DFT results

r²SCAN gives cubic elemental rhodium (Rh) (Fm-3m) (constant hydrostatic P = 4 GPa, tension ∥ [100], other σ_ij relaxed, σ and ε referenced to the state under P alone) (remark: run without spin, though a magnetic state lies lower at the highest stress; past the first instability in r2SCAN) a d(Rh–Rh) (most elongated Rh–Rh bond, tensile strain ε = 12.5%) of 2.809 Å, a d(Rh–Rh) (most elongated Rh–Rh bond, tensile strain ε = 15%) of 2.838 Å, a d(Rh–Rh) (most elongated Rh–Rh bond, tensile strain ε = 17.5%) of 2.867 Å, a d(Rh–Rh) (most elongated Rh–Rh bond, tensile strain ε = 20%) of 2.897 Å, a d(Rh–Rh) (most elongated Rh–Rh bond, tensile strain ε = 22.5%) of 2.929 Å and a d(Rh–Rh) (most elongated Rh–Rh bond, tensile strain ε = 25%) of 2.962 Å.
r²SCAN predicts that cubic rhodium aluminide (RhAl) (Pm-3m) (under (112)[-1-11] shear, all other stress components relaxed) has a length of the most stretched Rh–Rh bond at 17.5% shear strain of 3.297 Å, a length of the most stretched Rh–Rh bond at 21% shear strain of 3.361 Å, a length of the most stretched Rh–Rh bond at 24.5% shear strain of 3.423 Å, a length of the most stretched Rh–Rh bond at 28% shear strain of 3.483 Å, a length of the most stretched Rh–Rh bond at 31.5% shear strain of 3.539 Å and a length of the most stretched Rh–Rh bond at 35% shear strain of 3.592 Å.